crystal & symmetry & case & method & electron work function [eV] \\
\hline
Ni6Cu3Sn2Sb & No. 164 & (10-10)-oriented surface, 10.8 Å film & DFT-LDA & 4.88 \\